Task: estimate the HSE12 result for Zr$_6$AgIn (space group Pm$\bar{3}$).
Answer: lowest zone-center optical phonon frequency (negative if imaginary) 92.17 cm⁻¹

Task: estimate the PBEsol result for SnSiGe$_2$ (space group P$\bar{4}$m2) (at 2 GPa) (remark: doubtful: the gap is so narrow that the bands may be crossed or inverted).
Answer: calculated bandgap energy 0.07 eV

Task: estimate the PBEsol result for MgCdGe$_2$As$_4$ (space group I$\bar{4}$) (at 2 GPa) (remark: without LO-TO splitting).
Answer: maximum zone-center phonon frequency (no LO-TO splitting) 306 cm⁻¹

Q: What does r2SCAN+D3(BJ)-ATM give for MgCdZnWO6 (space group R3)?
A: The ΔE$_f$ is -2.14 eV per atom.

Task: estimate the r²SCAN result for Sn$_5$Ge$_4$Pb$_3$ (space group Cm) (remark: without LO-TO splitting).
Answer: maximum zone-center phonon frequency (no LO-TO splitting) 225 cm⁻¹

Q: What does PBEsol+D3(BJ) give for CdHg3Se4 (space group P-43m)?
A: The calculated bandgap energy is 0.00 eV.

Q: What does MS0 give for SrLuZn$_2$Si$_2$ (space group P$\bar{3}$m1)?
A: The DOS within ~0.2 eV of E$_F$ is 0.422 states/eV per atom.

Q: What does SevenNet-l3i5 (machine-learned potential) give for Cu2HgSiSeS2Te (space group Cm) (-1% uniaxial strain along [100])?
A: The lowest zone-center optical phonon frequency (negative if imaginary) is 22.78 cm⁻¹.

Task: estimate the PBEsol result for PtAuAg2 (space group P4mm).
Answer: ΔE$_f$ 0.00 eV per atom

Task: estimate the r2SCAN+D3(BJ)-ATM result for ZnInGaSe4 (space group I-4).
Answer: atomic volume 25.3 Å3/atom

Q: What does SG4 give for LaPt$_4$Zn (space group P$\bar{6}$m2)?
A: The lowest zone-center optical phonon frequency (negative if imaginary) is 36.11 cm⁻¹.

Q: What does PBEsol give for Cd$_2$Zn$_3$S$_3$Se$_2$ (space group R3m)?
A: The single-crystal elastic constant C13 is 42.83 GPa, the single-crystal elastic constant C33 is 122.3 GPa, the single-crystal elastic constant C44 is 19.59 GPa, the Poisson's ratio (Voigt–Reuss–Hill average) is 0.337, the polycrystalline longitudinal sound velocity is 4.381 km/s and the speed of sound (shear waves, polycrystal) is 2.173 km/s.

Q: What does DD-PBE0 give for NaLaScNbO$_6$ (space group R3)?
A: The calculated bandgap energy is 6.22 eV.

Q: What does r²SCAN give for CaZn$_3$SSe$_3$ (space group P3m1)?
A: The ΔE$_f$ is -1.09 eV per atom.

Task: estimate the LDA result for PbGeTe4 (space group I422) (+1% biaxial strain in the (001) plane, other dimensions held).
Answer: lowest zone-center optical phonon frequency (negative if imaginary) -95.03 cm⁻¹

Q: What does WC give for Sc3Ni2Zn (space group P4/mmm) (+2.4% biaxial strain in the (100) plane)?
A: The DOS within ~0.2 eV of E$_F$ is 0.730 states/eV per atom.

Q: What does PBEsol give for IrNi4 (space group I4/m)?
A: The lowest zone-center optical phonon frequency (negative if imaginary) is 166.2 cm⁻¹.

Q: What does r2SCAN+rVV10 give for Pt$_2$AuAl (space group P4/mmm)?
A: The ΔE$_f$ is -0.57 eV per atom.

Q: What does Stillinger-Weber (force field) give for HgZn$_4$Se$_3$Te$_2$ (space group R3m)?
A: The single-crystal elastic constant C44 is 20.57 GPa, the Poisson's ratio (Voigt–Reuss–Hill average) is 0.333, the polycrystalline longitudinal sound velocity is 4.063 km/s, the speed of sound (shear waves, polycrystal) is 2.032 km/s and the Debye characteristic temperature from elastic data is 229.8 K.

Q: What does HSE06 give for SrB$_2$ZrS$_3$O$_3$ (space group P1)?
A: The CBM effective mass is 1.77 mₑ.

Task: estimate the HSE06 result for KCN (space group Pmmn) (under +4.5% shear between [001] and [100]).
Answer: calculated E$_g$ (direct) 7.094 eV

Q: What does RS-DDH give for AlAsSiSe (space group P3m1)?
A: The calculated E$_g$ (direct) is 2.186 eV.

Task: estimate the HSE06 result for TiPd7 (space group Fm-3m) (+1.5% biaxial strain in the (001) plane).
Answer: calculated bandgap energy 0.00 eV

Task: estimate the PBEsol result for B2NP (space group P-4m2).
Answer: atomic volume 8.5 Å3/atom

Task: estimate the rVV10 result for Be$_2$Cl$_3$I (space group Cm).
Answer: CBM effective mass 0.42 mₑ

Q: What does LAK give for MgZn2Hg3S5Se (space group Cm) (remark: doubtful: it includes the strain energy of another functional's geometry)?
A: The mixing energy relative to MgZn$_5$S$_5$Se and MgHg$_5$S$_5$Se in the Cm structure is 11.29 meV per atom.

Q: What does rigid-ion Morse (force field) give for Mg$_2$SiGeO$_6$ (space group C2/m)?
A: The speed of sound (shear waves, polycrystal) is 4.000 km/s and the Debye characteristic temperature from elastic data is 641.8 K.

Q: What does HSE06 give for Ag$_2$S$_3$Mo$_3$O$_{16}$ (space group C2)?
A: The calculated bandgap energy is 3.29 eV.

Q: What does r2SCAN+rVV10 give for Rb$_2$MnSnS$_4$ (space group I$\bar{4}$2m)?
A: The net magnetization is 0.00 μ_B/atom.

Q: What does PET-OMat-S (machine-learned potential) give for In4GaP2Sb3 (space group R3m) (+2.4% biaxial strain in the (0001) plane, other dimensions held)?
A: The lowest zone-center optical phonon frequency (negative if imaginary) is 26.78 cm⁻¹.

Q: What does r²SCAN give for HfTa3Nb2C6 (space group P3m1)?
A: The bulk resistivity at room temperature is 30.1 μΩ-cm.

Task: estimate the HSE06 result for Fe$_2$AlSi (space group P4/mmm) (ε$_{biax}$ = -2.4% in the (100) plane).
Answer: atomic volume 10.3 Å3/atom